Calculations on 4H-SiC (P63mc) at a substitutional Cd doping level of 7.6×10²⁰/cm³ (1.56% of C lattice sites) (periodically repeated neutral dopants, h site coordinated by 4 Si, r2SCAN lattice constants of the pristine host, site symmetry 3m, no SOC) with TASK on r²SCAN geometries (remark: not checked against measurements) yield a calculated mean energy of the second-lowest minority-spin Cd p level in the gap (above the valence band edge) of 2.74 eV, a calculated bottom of the second-lowest minority-spin Cd p level in the gap (above the valence band edge) of 2.48 eV, a calculated top of the second-lowest minority-spin Cd p level in the gap (above the valence band edge) of 2.96 eV, a filling of the second-lowest minority-spin Cd p level in the gap of 0.0 % and a share on Cd of the second-lowest minority-spin Cd p level in the gap of 30 %.